Within harmonic transition-state theory on rev-vdW-DF2, decomposition of adsorbed CH₃OH to adsorbed CH₃ and adsorbed OH on the Ru(0001) surface (remark: this method missed its lab check on barriers) is found to have a base-10 logarithm of the forward reaction rate constant in s⁻¹ at 200 °C of -3.3, a base-10 logarithm of the forward reaction rate constant in s⁻¹ at 300 °C of -0.3, a base-10 logarithm of the forward reaction rate constant in s⁻¹ at 400 °C of 1.8, a log10 k_b (s⁻¹ per site, unit coverages) at 300 °C of -9.2 and a log10 of the reactive sticking probability at 300 °C of -10.2. the reaction cyclo[CH(SiI2)CHCHCHCH]* → (Cp)* + SiI2* on Si-terminated tetragonal MoSi2(112) was studied in harmonic transition-state theory on r2SCAN+rVV10//rev-vdW-DF2 (remark: the same calculation in rev-vdW-DF2 missed its lab check on barriers; the surface itself rearranges), where its base-10 logarithm of the forward reaction rate constant in s⁻¹ at 200 °C equals 0.6, its base-10 logarithm of the forward reaction rate constant in s⁻¹ at 300 °C equals 2.9 and its base-10 logarithm of the forward reaction rate constant in s⁻¹ at 400 °C equals 4.6.